Simulation summary

Task: estimate the r2SCAN meta-GGA result for neutral N_i in Nb3W3Mo2 (space group Immm, no. 71) (32 atoms/cell).
Answer: mean density of states in a window of roughly ±0.4 eV centred on EF 0.466 states/eV per atom

Q: What does BEEF-vdW give for the (010) surface plane of TaWN2 (space group Cmc21, no. 36) (8.7 Å slab)?
A: The workfunction is 4.72 eV.

Task: estimate the GGA-PBEsol result for Ti2Ta2CoRu3Al8 (space group Fmm2, no. 42).
Answer: formation energy per atom -0.33 eV/atom

Task: estimate the rev-vdW-DF2 result for neutral Pt_i in Ba2Pt3 (space group C2/c, no. 15) (30-atom cell, Ba-rich growth conditions).
Answer: defect formation enthalpy ΔHf 2.90 eV

Task: estimate the r2SCAN meta-GGA result for Fr3KBr3Cl (space group Amm2, no. 38).
Answer: bulk modulus B 13 GPa

Task: estimate the GGA-PBEsol result for Te_Se (next to 3 Cd and 1 Ga) in AgCd2GaS2Se2 (space group Cm, no. 8) (1 of 8 replaced).
Answer: ΔE_sub 0.65 eV

Task: estimate the GGA-PBEsol result for the (100) surface plane of MoPd8 (space group I4/mmm, no. 139) (8.2 Å slab).
Answer: workfunction 4.99 eV

Q: What does r2SCAN meta-GGA give for V substituting for Si in 3C-SiC (space group F-43m) (6.25% V)?
A: The a-axis lattice constant is 4.373 angstrom, the doped-site bond distance d_avg, averaged over the 4 nearest neighbours is 1.967 angstrom and the relative change in volume per atom is 1.124 %.